Computed values

Cs2ZrBr5I in I4mm, No. 107, neutral Li interstitial (Li_{i}), 36-atom supercell | revM06 | calculated widest gap in the density of states around E_F 2.820 eV | net spin magnetic moment per cell 1 μB | largest local magnetic moment (spin contribution) 0.363 μB
In2Al2NP3 in P3m1, No. 156, neutral In-site vacancy (V_{In}) (next to 3 N and 1 P), 32-atom supercell | r2SCANh (remark: doubtful: the moment doesn't fit the electron count, so bands are partly filled on this k-mesh) | calculated widest gap in the density of states around E_F 0.890 eV | calculated E_LUMO − E_HOMO 0.000 eV | net spin magnetic moment per cell 2 μB | largest local magnetic moment (spin contribution) 0.499 μB
YAgSe2 in P-421m, Ba substituting for Y, 12.5% Ba | PBEsol | calculated widest gap in the density of states around E_F 0.956 eV | calculated E_LUMO − E_HOMO 0.000 eV
ZnIn3AsTe4 in P1, Cu substituting for Zn, 1 in 4 | r²SCAN | calculated widest gap in the density of states around E_F 0.982 eV | calculated E_LUMO − E_HOMO 0.000 eV
Mg5ZnO6 in Pmmm, No. 47 | HSE06 | calculated widest gap in the density of states around E_F 5.237 eV | calculated E_LUMO − E_HOMO 5.237 eV
Sn3GeSe4 in Pm, No. 6, In dopant on a Ge site (In_{Ge}), 1 out of 4 | rVV10 | calculated widest gap in the density of states around E_F 0.481 eV | calculated E_LUMO − E_HOMO 0.000 eV
Ga8TeSe6S in P3m1, No. 156 | r2SCAN+rVV10 | calculated widest gap in the density of states around E_F 0.829 eV | calculated E_LUMO − E_HOMO 0.829 eV
CaFeO2Cl in C2/m, No. 12 | HSE06 (remark: not the ground state) | calculated widest gap in the density of states around E_F 2.837 eV | calculated E_LUMO − E_HOMO 2.837 eV | largest local magnetic moment (spin contribution) 4.176 μB